Calculated properties

compound, space group, functional, result
Ga₂AlBP₄, P-42m, HSE06, ρ 3.482 g/cc; average distance from each atom to its closest neighbor 2.163 Å; unit-cell parameter a 5.253 Å; lattice constant c 5.205 Å; d_avg (P site to first-shell neighbours) 2.053 Å
CdSnF₆, P312, r²SCAN, ρ 4.899 g/cc; average distance from each atom to its closest neighbor 2.007 Å; unit-cell parameter a 5.179 Å; lattice constant c 5.037 Å; average of the 6 shortest interatomic distances from the Cd site 2.229 Å
Hf₂ZrTi₃N₆, C2/m, r²SCAN, ρ 8.767 g/cc; average distance from each atom to its closest neighbor 2.170 Å; unit-cell parameter a 5.411 Å; b lattice parameter 9.373 Å; lattice constant c 5.361 Å; cell angle beta (conventional cell) 109.7 °
AlNb₂MoW₂, C2/m, PBEsol, ρ 11.68 g/cc; average distance from each atom to its closest neighbor 2.722 Å; unit-cell parameter a 8.788 Å; b lattice parameter 6.577 Å; lattice constant c 7.009 Å; cell angle beta (conventional cell) 108.3 °